Calculated properties

formula; method; remark; result
the reaction SiCl2N(C(CH3)(NCH3))(CH3)* → SiClN(C(CH3)(NCH3))(CH3)* + Cl* on Si-terminated IrSi(011) (axes b < a < c); rev-vdW-DF2; -; "transition-state Si–Cl bond length for the bond being broken 2.33 angstrom; ν_imag of the transition state (magnitude, slab frozen) 35 cm⁻¹; net atomic Bader charges summed over the adsorbate in the transition state 0.02 e; ZPE correction to E_a,fwd -0.01 eV"
Cl elimination from cyclo[CH(SiCl3)CHCHCHCH]* to give cyclo[CH(SiCl2)CHCHCHCH]* + Cl* on the Si-terminated (011) face of PtSi (b < a < c); rev-vdW-DF2; -; "transition-state Si–Cl bond length for the bond being broken 2.87 angstrom; ν_imag of the transition state (magnitude, slab frozen) 69 cm⁻¹; net atomic Bader charges summed over the adsorbate in the transition state -1.58 e; ZPE correction to E_a,fwd -0.05 eV"
reaction SiCl* + H* → HCl* + Si* on Si-terminated C49-TiSi2(021) (axes a < c < b); rev-vdW-DF2; -; "transition-state Si–Cl bond length for the bond being broken 2.70 angstrom; Cl-H bond length in the transition state (forming bond) 1.56 angstrom; ν_imag of the transition state (magnitude, slab frozen) 654 cm⁻¹; net atomic Bader charges summed over the adsorbate in the transition state -0.22 e; ZPE correction to E_a,fwd -0.10 eV"
SiHCl(a) → SiH(a) + Cl(a) on the Ru(0001) facet; rev-vdW-DF2; the barrier may be far too high, as the path may not begin at the reactant's lowest pose; "transition-state Si–Cl bond length for the bond being broken 2.49 angstrom; ν_imag of the transition state (magnitude, slab frozen) 94 cm⁻¹; net atomic Bader charges summed over the adsorbate in the transition state 0.11 e; ZPE correction to E_a,fwd 0.01 eV"